| Compound | Case | Theory | Remark | Result |
|---|---|---|---|---|
| reaction Cu(Me-amd)* → Cu* + Me-amd* on Al-terminated θ-CuAl2(001) precovered with 6.8 CH3 per nm² | 1.46 nm² cell, Me-amd: N,N'-dimethylacetamidinate | RPBE//rev-vdW-DF2 | the surface itself rearranges; the layer rearranges into a higher form than its reference, and a lower one may exist; the saddle has no imaginary mode on a rigid slab | activation energy from the adsorbed reactant 0.57 eV |
| the reaction PF2* → PF* + F* on Rh(100) | - | r2SCAN+rVV10//rev-vdW-DF2 | the same calculation in rev-vdW-DF2 missed its lab check | activation energy from the adsorbed reactant 0.45 eV |
| SiHCl₃* dissociation to SiCl₃* + H* over Si-precovered, Si-terminated tetragonal MoSi₂(112) (16.9 adatoms/nm²) | surface cell area 1.24 nm² | RPBE//rev-vdW-DF2 | the surface itself rearranges; the layer rearranges into a lower form than its reference; the layer has a lower arrangement that the search missed; counts from the reactant's rearranged layer; the reactant is unbound in this method, so this means little | activation energy from the adsorbed reactant 0.55 eV |
| reaction Mo((CH3)3CN)2Cl2* → Mo(CH3C(CH2)(CH3)N)((CH3)3CN)Cl2* + H* on Mo(110) precovered with 3.4 C2H5 per nm² | surface cell area 1.75 nm² | RPBE//rev-vdW-DF2 | it may split as it lands | activation energy from the adsorbed reactant 1.41 eV |
| bond-breaking step N₂H₄* → NH₂NH* + H* on fluorine-precovered ruthenium (0001), 11.8 F nm⁻² | surface cell area 1.02 nm² | RPBE//rev-vdW-DF2 | the barrier may be too high, as the path starts above the reactants' lowest state | activation energy from the adsorbed reactant 2.36 eV; transition-state energy relative to the separately adsorbed products 1.19 eV; change in transition-state energy from the clean surface, with both energies relative to the gas 0.43 eV |
| reaction Al(CH3CH(CH2)CH3)(Cp)* → Al(Cp)* + CH3CH(CH2)CH3* on Al/Cu-terminated η2-CuAl(001) (axes b < c < a) | - | optB88-vdW//rev-vdW-DF2 | the same calculation in rev-vdW-DF2 missed its lab check | activation energy from the adsorbed reactant 0.43 eV |
| the reaction cyclo[CCCCCHCH]* → CCCHCHCC* on Si/Ti-terminated Ti5Si3(0001) | - | optB88-vdW//rev-vdW-DF2 | the same calculation in rev-vdW-DF2 missed its lab check; the program warned about an electronic state | activation energy from the adsorbed reactant 0.97 eV |
| dissociation of adsorbed CH₃CH₂I to adsorbed C₂H₅ and I on Ir(111) with 3.1 preadsorbed acetylacetonate ligands per nm² | 1.61 nm² cell, acac: acetylacetonate | rev-vdW-DF2 | this method missed its lab check on clean surfaces' barriers; the layer has a lower arrangement that the search missed; the layer rearranges into a higher form than its reference, and a lower one may exist; the search may have missed a lower arrangement of the layer; further bonds break past the saddle | activation energy from the adsorbed reactant 0.85 eV; TS energy vs. gas-phase reactant 0.47 eV |
| reaction Al(EtCp)Cl2* → Al(EtCp)Cl* + Cl* on Al-terminated NiAl(100) | - | optB88-vdW//rev-vdW-DF2 | the same calculation in rev-vdW-DF2 missed its lab check; an adsorbate's ring lies on the surface, and has nearly left its metal | activation energy from the adsorbed reactant 0.27 eV |
| reaction Hf(CH3O)(MeCp)2(CH3)* → Hf(CH3O)(MeCp)2* + CH3* on Hf/N-terminated HfN(100) | - | RPBE//rev-vdW-DF2 | DFT didn't follow the whole path; the reactant is unbound in this method, so this means little | activation energy from the adsorbed reactant 0.96 eV |
| reaction AlH(MeCp)* → AlH* + (MeCp)* on Al-terminated D023-ZrAl3(110) | - | rev-vdW-DF2 | this method missed its lab check | activation energy from the adsorbed reactant 0.55 eV |
| the reaction CHCCHCC* → CHCC* + CHC* on Al/Ir-terminated IrAl(110) precovered with 15.6 Al per nm² | 1.02 nm² cell | optB88-vdW//rev-vdW-DF2 | the same calculation in rev-vdW-DF2 missed its lab check on clean surfaces' barriers; the surface itself rearranges; the barrier may be too high, as the path starts above the reactants' lowest state | activation energy from the adsorbed reactant 1.64 eV |
| SiCl₂N(CH₃)₂(a) → SiClN(CH₃)₂(a) + Cl(a) on CoSi₂(110)-Co/Si | - | rev-vdW-DF2 | this method missed its lab check | activation energy from the adsorbed reactant 0.32 eV |
| reaction AlH(EtCp)* → Al(EtCp)* + H* on Al-terminated Ni2Al3(10-11) | - | r2SCAN+rVV10//rev-vdW-DF2 | the same calculation in rev-vdW-DF2 missed its lab check | activation energy from the adsorbed reactant 0.16 eV |
| the reaction SiClI2* → SiI2* + Cl* on Si-terminated HfSi(210) (axes b < c < a) | - | rev-vdW-DF2 | this method missed its lab check; only an estimate, as no saddle converged | activation energy from the adsorbed reactant 0.19 eV |